W at the Σ5 (310)[001] symmetric tilt grain boundary in bcc Mo, solute in place of Mo, solute density per area 1.27 nm⁻² by PBEsol + Landauer transport (remark: the same calculation in r2SCAN missed its lab check on pure metals' clean boundaries; the solute hardly binds there; the solute's site lies off the boundary plane; may not be converged) => solute contribution to the specific grain boundary resistance 0.001 fΩ m², RA product 0.638 fΩ m², mean probability of electron backscattering at the interface 44.7 %, Landauer conductance per unit area 0.7000 ×10¹⁵ S/m²
C-doped Ru(0001)/bilayer graphene coincidence interface, one solute atom in 0.82 nm², cells matched 13:16 at the surfaces, in-plane twist 13.9°, graphene strains -1% and -1% by RPBE+D4 (remark: the same calculation in r2SCAN missed its lab check; an idealized interface, with no sites tried inside the graphene) => Rice-Wang ΔW_sep per solute, solute retained on the cleaved Ru surface (< 0 embrittling) -1.04 eV
a free-standing (111) film of 5 cation layers cut from polar orthorhombic (Pca21) HfO2, polar axis c, with 2 H2O taken up on each face and 1 × (H⁺ taken off on the positive face and H⁺ added on the negative face) per 45 Å² cell by r2SCAN+rVV10 (remark: not checked against measurements) => in-plane surface stress τ in the direction of the 7.11 Å cell vector (positive in tension) 3.13 N/m, τ⊥ (surface stress normal to the 7.11 Å cell edge, tension positive) 2.39 N/m, magnitude of the surface shear stress along the 7.11 Å cell edge 0.45 N/m
wurtzite GaN doped with 50% Sc on the cation sites, film orientation (0001), -3% biaxial strain, single quasi-random Ga₂₄Sc₂₄N₄₈ supercell, lowest unconstrained path located for switching 48 formula units by DFT-r2SCAN (remark: not checked against measurements) => ΔEsw (switching barrier) 77.0 meV per formula unit